* monoclinic hafnia (space group P21/c), C_O-Mg_Hf pair, lowest-energy structure taken separately for each charge: DD-r2SCAN (remark: its two charges lie on unlike sites or axes; not checked against measurements) E(+/0) - E_VBM 3.89 eV, pressure dependence of the (+1/0) level above EV, d(ET − EV)/dP 24 meV/GPa, pressure coefficient of the energy separation from the (+1/0) level up to the CBM -16 meV/GPa